Simulation summary

| Formula | Symmetry | System | measured | Method | Remark | Result |
|---|---|---|---|---|---|---|
| rock-salt magnesium selenide | - | -3% strain along the [111] axis, no transverse cell relaxation | unstrained MgSe (zinc blende, F-43m): band gap 4.05 eV (300 K) | DFT (LDA) | - | computed electronic band gap 1.63 eV |
| AlGaV2O8 | C2/m, monoclinic | - | - | HSE06+BSE | - | lowest direct exciton binding energy 1.144 eV; energy of the lowest optically active exciton 3.741 eV; refractive index at 589 nm including excitonic effects 2.146 |
| Ga2AlAs3 | P31m, trigonal | - | - | DFT-PBEsol | doubtful | direction-averaged optical dielectric constant 11.85; average κL at 300 K 26.73 W m⁻¹ K⁻¹; lattice thermal conductivity perpendicular to the c axis at 300 K 27.07 W m⁻¹ K⁻¹; c-axis lattice thermal conductivity at 300 K 26.05 W m⁻¹ K⁻¹; average κL at 300 K (isotopically pure) 27.05 W m⁻¹ K⁻¹; zero-frequency electronic refractive index (directional average) 3.442 |
| NbWAl | Cmcm | - | - | DFT-r2SCAN | - | average volume per atom 16.3 Å^3/atom |
| Pb2ZnSe3 | Cc, monoclinic | - | - | SCAN | doubtful: it includes the strain energy of another functional's geometry | heat of formation -0.50 eV/atom |
| Li2LaAgI6 | P-3m1, trigonal | - | - | DFT-PBEsol | without LO-TO splitting | ω_max(Γ) 315 1/cm |
| KNa2POS3 | Cm, monoclinic | - | - | DFT-PBEsol | - | isotropic aggregate VS 2.307 km/s; elastic-constant Debye temperature TD 274.9 K |
| zinc metastannate (ZnSnO3) | C2/m, monoclinic | - | - | DFT (LDA) | doubtful: it includes the strain energy of another functional's geometry | heat of formation -1.87 eV/atom |
| WCu2 | P6/mmm, hexagonal | - | - | DFT-PBEsol | - | phonon contribution to the basal-plane electrical resistivity at 300 K 34.70 μΩ·cm; phonon resistivity ρph parallel to c at T = 300 K 17.31 μΩ·cm; EPC constant λ 0.451; electron mean free path at 300 K 4.293 nm |
| Cs2Al2SeS3 | Pm, monoclinic | - | - | DFT-r2SCAN | - | average electron effective mass 0.39 m₀ |
| Ga4Al2As5P | Cm, monoclinic | - | - | DFT-PBEsol | - | computed electronic band gap 1.00 eV |
| ScBiAl2O6 | R3 | - | - | DFT-HSE06 | doubtful: it includes the strain energy of another functional's geometry | energy of mixing ΔE_mix (reference states: BiAlO3 and ScAlO3, both in space group R3c) 45.12 meV atom⁻¹ |
| ordered ZnS0.2Se0.8 | I-4, tetragonal | - | - | PET-OMat-S (machine-learned potential) | - | heat of formation -0.73 eV/atom |
| Sn2GeSi | P3m1 | -0.75% biaxial strain in the (11-20) plane | - | PET-OMAD-S (machine-learned potential) | - | average volume per atom 27.3 Å^3/atom |
| SrAg4P2 | R-3m | - | - | DFT-PBEsol | - | minimum optical phonon frequency ω_min at the Γ point (imaginary modes negative) 53.36 1/cm |
| W2Au3Zn | P4/mmm | - | - | PET-OMat-S (machine-learned potential) | - | Hill shear modulus 43.33 GPa; VRH-averaged elastic modulus E 119.8 GPa; C11 252.6 GPa; C12 116.9 GPa; C13 154.4 GPa; C33 182.9 GPa |